WZr2HfC4 in Cm, monoclinic, ε_[001] = +0.5%, uniaxial by PBE => electronic DOS in a window of about ±0.2 eV centered on the Fermi energy 0.293 states/eV per atom
MnCoB2 in Pmn21, +1.6% uniaxial strain along [100], other dimensions held by PBE => electronic DOS in a window of about ±0.2 eV centered on the Fermi energy 0.500 states/eV per atom, electron spin polarization in an energy window around EF -48.91 %, maximum site-projected spin moment 1.802 Bohr magnetons, strain energy per atom 2.944 meV per atom, tension-positive uniaxial stress 7.440 GPa
NbTaW2 in Cmm2 by PBEsol => electronic DOS in a window of about ±0.2 eV centered on the Fermi energy 0.649 states/eV per atom, average electron speed at the Fermi level 5.913 10⁵ m/s, Drude plasma energy ħω_p averaged over directions 7.100 eV, orientationally averaged ρλ figure of merit 7.449 10⁻¹⁶ Ω m²
Sn2Cu3Ag3 in R-3m, rhombohedral by r2SCAN => electronic DOS in a window of about ±0.2 eV centered on the Fermi energy 0.231 states/eV per atom
SnPbIn2Li4 in R-3m, rhombohedral by PBEsol => electronic DOS in a window of about ±0.2 eV centered on the Fermi energy 0.342 states/eV per atom
Pt2ZrLi in Fm-3m, cubic, pressure: 4 GPa by PBEsol => electronic DOS in a window of about ±0.2 eV centered on the Fermi energy 0.466 states/eV per atom, average electron speed at the Fermi level 7.581 10⁵ m/s
PbSiCSn in R3m by LAK => electronic DOS in a window of about ±0.2 eV centered on the Fermi energy 0.246 states/eV per atom
AlCuPt2 in P4/mmm, tetragonal, uniaxial [001] strain of +3.6%, laterally clamped by PBE => electronic DOS in a window of about ±0.2 eV centered on the Fermi energy 0.221 states/eV per atom
ordered CdSe0.5Te0.5 in P-6m2, hexagonal by PBE => electronic DOS in a window of about ±0.2 eV centered on the Fermi energy 0.156 states/eV per atom, average electron speed at the Fermi level 3.706 10⁵ m/s
Ru5Ta4Ti in P4/mmm, tetragonal by WC => electronic DOS in a window of about ±0.2 eV centered on the Fermi energy 0.901 states/eV per atom
NbScGe2 in Pmn2_1, orthorhombic by PBEsol (remark: doubtful) => electronic DOS in a window of about ±0.2 eV centered on the Fermi energy 0.268 states/eV per atom
TiCu2Ag in F-43m, cubic by revPBE => electronic DOS in a window of about ±0.2 eV centered on the Fermi energy 0.904 states/eV per atom, average electron speed at the Fermi level 2.991 10⁵ m/s
InZr2S3 in P-3m1, trigonal, pressure: 1 GPa by r2SCAN => electronic DOS in a window of about ±0.2 eV centered on the Fermi energy 0.444 states/eV per atom
CuAuSb in P4/nmm, tetragonal by vdW-DF2 => electronic DOS in a window of about ±0.2 eV centered on the Fermi energy 0.329 states/eV per atom
NbWMo2 in Pm by PBEsol => electronic DOS in a window of about ±0.2 eV centered on the Fermi energy 0.434 states/eV per atom
NaYBi6 in P4/mmm, at 4.5 GPa by LDA => electronic DOS in a window of about ±0.2 eV centered on the Fermi energy 0.454 states/eV per atom
ZrTi2MoN4 in R3m, +1.12% shear strain between [0001] and [1-100] by PBE => electronic DOS in a window of about ±0.2 eV centered on the Fermi energy 0.465 states/eV per atom, strain energy per atom 0.770 meV per atom, stress in shear 2.132 GPa
elemental bismuth-II by LAK => electronic DOS in a window of about ±0.2 eV centered on the Fermi energy 0.507 states/eV per atom, average electron speed at the Fermi level 12.22 10⁵ m/s
AlBNP in Cm, monoclinic by optB88-vdW => electronic DOS in a window of about ±0.2 eV centered on the Fermi energy 0.105 states/eV per atom
HgPbO3 in R32 by PBE+D3 (remark: doubtful) => electronic DOS in a window of about ±0.2 eV centered on the Fermi energy 0.137 states/eV per atom
Cu3Se2 in P-421m by PBEsol => electronic DOS in a window of about ±0.2 eV centered on the Fermi energy 0.813 states/eV per atom
SnCdTeSe in P-6m2, hexagonal by rev-vdW-DF2 (remark: doubtful) => electronic DOS in a window of about ±0.2 eV centered on the Fermi energy 0.087 states/eV per atom
Ga2Cd3Pt3 in Pmm2, orthorhombic by PBE => electronic DOS in a window of about ±0.2 eV centered on the Fermi energy 0.337 states/eV per atom
FeCoPdNi in Pmmm by PBE => electronic DOS in a window of about ±0.2 eV centered on the Fermi energy 0.684 states/eV per atom, electron spin polarization in an energy window around EF -59.02 %, maximum site-projected spin moment 2.842 Bohr magnetons
MoHfS4 in P-6m2, hexagonal, keeping the WMoS4 lattice by PBEsol (remark: doubtful) => electronic DOS in a window of about ±0.2 eV centered on the Fermi energy 0.134 states/eV per atom
TiNbV2N4 in P3m1 by r2SCAN => electronic DOS in a window of about ±0.2 eV centered on the Fermi energy 0.435 states/eV per atom
L12 AgCu3, (001) in-plane biaxial strain of +2%, no out-of-plane cell relaxation by PBEsol => electronic DOS in a window of about ±0.2 eV centered on the Fermi energy 0.285 states/eV per atom, strain energy per atom 9.072 meV per atom, direction-averaged in-plane stress σip (positive for tension) 5.641 GPa
Fe7Ni in Im-3m by PBE => electronic DOS in a window of about ±0.2 eV centered on the Fermi energy 0.971 states/eV per atom, electron spin polarization in an energy window around EF -21.59 %, maximum site-projected spin moment 2.566 Bohr magnetons
hcp copper, relaxed from hcp by rev-vdW-DF2 => electronic DOS in a window of about ±0.2 eV centered on the Fermi energy 0.336 states/eV per atom, average electron speed at the Fermi level 9.548 10⁵ m/s
ordered IrPdSi1.5Ge0.5 in Pm, monoclinic by MS2 => electronic DOS in a window of about ±0.2 eV centered on the Fermi energy 0.174 states/eV per atom
NiCo2Mo2 in I4/mmm, tetragonal, (110) in-plane biaxial strain of +2.25%, no out-of-plane cell relaxation by PBEsol => electronic DOS in a window of about ±0.2 eV centered on the Fermi energy 1.162 states/eV per atom, electron spin polarization in an energy window around EF -56.59 %, maximum site-projected spin moment 1.174 Bohr magnetons, strain energy per atom 18.98 meV per atom, direction-averaged in-plane stress σip (positive for tension) 10.32 GPa
arsenic in Pm-3m, cubic by PBE => electronic DOS in a window of about ±0.2 eV centered on the Fermi energy 0.440 states/eV per atom, average electron speed at the Fermi level 15.76 10⁵ m/s, isotropic shear modulus μ (Hill approximation) 39.42 GPa, VRH Young's modulus 101.6 GPa, stiffness matrix element C11 183.1 GPa, stiffness matrix element C12 28.54 GPa; vs measured: As (R-3m): Young's modulus = 75.8 GPa